First-principles data

Zn_Al near the a-Al2O3/a-InGa3Zn2O8 interface, at a depth of 0.7 Å in amorphous Al2O3 from interface 1, 6-fold coordinated by O / hybrid DFT (HSE06) (remark: one site in one model; the glass itself may hold the carrier; involves a charge at which the stack's own anions bond to each other; not converged with the cell's size; this method missed its lab check) / thermodynamic charge-state transition energy (+1/0) measured from the valence band top of amorphous InGa3Zn2O8 0.38 eV / (+1/0) charge transition level below the CBM of amorphous InGa3Zn2O8 2.49 eV / thermodynamic charge-state transition energy (+1/0) measured from the valence band top of amorphous Al2O3 0.10 eV / (+1/0) charge transition level below the CBM of amorphous Al2O3 5.34 eV
N_O near the a-HfO2/a-InGa3Zn2O8 interface, 0.6 Å from interface 1 on the amorphous InGa3Zn2O8 side / TASK (remark: one site in one model; a metastable level in HSE06; the same calculation in HSE06 missed its lab check) / thermodynamic charge-state transition energy (0/-1) measured from the valence band top of amorphous InGa3Zn2O8 1.60 eV